| compound | case | theory | remark | energy relative to the wurtzite phase [meV per formula unit] |
|---|---|---|---|---|
| zinc blende Al0.67Sc0.33N co-doped with 8.33% Mg and 8.33% Hf on the cation sites | stress-free, one quasi-random Al24Sc16Hf4Mg4N48 cell | r²SCAN | not checked against measurements | 135.2 |
| zinc blende GaN with Sc on 25% of the cation sites | stress-free, one quasi-random Ga36Sc12N48 cell | DFT-LDA | not checked against measurements | 47.1 |
| La-substituted Al0.67Sc0.33N in the layered hexagonal phase, kept flat, with La at 12.5% cation-site occupancy | stress-free, one quasi-random Al26Sc16La6N48 cell | GGA-PBEsol | not checked against measurements | 94.6 |
| ZB GaN:Mg (Mg on 6.25% of cation sites, compensating V_N on 2.08% of N sites) | stress-free, one quasi-random Ga45Mg3N47 cell | DFT-LDA | not checked against measurements | 10.6 |